Calculations on a (11-20) film of ScCuO2 (about 10 Å thick) with HSEsol yield a calculated smallest direct gap of 3.644 eV.
With HSE06 hybrid DFT, we obtain for the (100) surface of ScGeSe (P4/nmm) (7.3 Å film) a calculated smallest direct gap of 0.688 eV.